o-HfO$_{2}$ (#29), Ta in an interstitial position (Ta$_{i}$) by r2SCAN (remark: the spin is unsure; a lower state may be missing) → local moment on the Ta atom (charge +4, in its PAW sphere) 0.46 μB, local moment on the Ta atom (charge +3, in its PAW sphere) 0.96 μB, local moment on the Ta atom (charge +2, in its PAW sphere) 0.48 μB
tetragonal TiBaO$_{3}$ (#99), Ta in an interstitial position (Ta$_{i}$) by r2SCAN (remark: the perfect host is probably unstable at 0 K; a lower state may be missing; the spin is unsure; the guest may have taken a host atom's site; this charge state isn't settled) → local moment on the Ta atom (charge +4, in its PAW sphere) 0.00 μB